Zr3TaN (Pm-3m), on the lattice of Ti3TaN; HSE06; density of states within about 0.2 eV of the Fermi energy 0.387 states/eV per atom
Cd1 Cs1 Na1 S2 (I-4m2); PET-OMAD-S (machine-learned potential); V/N 27.0 Å3/atom
As2 Ca1 Mg1 Sr1 (Cmc21); optB88-vdW; formation energy from the elements -1.26 eV per atom
Au1 Pd1 Sc1 Zn1 (F-43m); HSE06; lowest optical phonon frequency at Γ (imaginary shown as negative) 80.05 cm⁻¹
HfPt6Ga (P4/mmm); r²SCAN; ab-plane electron-phonon resistivity at 300 K 30.38 μΩ·cm; c-axis ρ_e-ph at 300 K 29.14 μΩ·cm; electron-phonon coupling constant λ 0.313; electron mean free path (EMFP) at 300 K 6.553 nm
Ag2 Se2 Sr1 (I4/mmm); PET-OMat-S (machine-learned potential); c44 7.62 GPa; Poisson's ratio (Hill) 0.357; speed of sound (longitudinal, polycrystalline) 3.338 km s⁻¹; polycrystalline transverse sound velocity 1.574 km s⁻¹; Debye temperature from elastic wave velocities 182.7 K
Be4TeO3 (P-43m); rMS-RPBEl (remark: doubtful: the cell and its end members may not have kept one structure); mixing energy relative to BeTe and BeO in the F-43m structure 740.8 meV atom⁻¹
Al1 Mg2 Zn3 (R-3m), +1.6% (0001) biaxial strain; GGA-PBEsol; lowest optical phonon frequency at Γ (imaginary shown as negative) 66.06 cm⁻¹
MgCd3SeTeS2 (Amm2); BEEF-vdW; calculated bandgap energy 0.79 eV
Ba3SrNb2O9 (P-3m1), -3% biaxial strain in the (10-10) plane; GGA-PBEsol; lowest optical phonon frequency at Γ (imaginary shown as negative) -127.0 cm⁻¹
Mo2 S1 Se2 Te3 W1 (Cm), +3% (001) biaxial strain; rVV10; lowest optical phonon frequency at Γ (imaginary shown as negative) 70.97 cm⁻¹
zeta-Ti4N3; HSE06; V/N 10.5 Å3/atom
As1 Ba2 (I4/mmm); LDA; density of states within about 0.2 eV of the Fermi energy 0.627 states/eV per atom
TiSiC2 (R3m), at 6 GPa; GGA-PBEsol; volume strain ε_V -2.949 %
C15 TaCo2 (Fd-3m); EAM (force field); lowest optical phonon frequency at Γ (imaginary shown as negative) 62.95 cm⁻¹
Al3 As4 B3 Sb2 (P3m1), -1.5% (0001) biaxial strain; SevenNet-l3i5+D3(BJ) (machine-learned potential); V/N 18.8 Å3/atom
In2 Pb1 Rb2 Sn1 (P4mm); MACE-MPA-0 (machine-learned potential); lowest optical phonon frequency at Γ (imaginary shown as negative) 41.36 cm⁻¹
InPS3 (C2/m); TASK (remark: doubtful); m_h* (harmonic average over directions) 0.673 m₀
Sc2ZrCu3 (P4/mmm); HSE06; density of states within about 0.2 eV of the Fermi energy 0.612 states/eV per atom
TaNbCo6 (Fm-3m); GGA-PBEsol (remark: without LO-TO splitting); top zone-centre optical mode 286 cm⁻¹
B3 N2 P1 (C222); r²SCAN; electron band mass 0.36 m₀
Al1 Cu1 Se3 Zn1 (Cm); HISS; electron band mass 0.17 m₀
Li2 O4 Rb2 Th1 (C2/m), +1.5% (010) biaxial strain; r2SCAN+D3(BJ)-ATM; calculated E_g (direct) 4.302 eV
Mg1 Pd1 Pt6 (Fm-3m); WC; V/N 15.0 Å3/atom